DFT results

Crystal	Method	Result
a (11-24) grain boundary in Ru with C in hole 2	r²SCAN (on a learned potential's structure, grain ang: 14, mesh ang: 32, relaxed ang: 10)	segregation energy per defect -1.33 eV
Mo Σ5(310) GB + V_Mo (tight site)	r²SCAN (on a learned potential's structure, grain ang: 20, mesh ang: 45, relaxed ang: 14)	segregation energy per defect -3.10 eV; grain boundary energy 1.84 J/m^2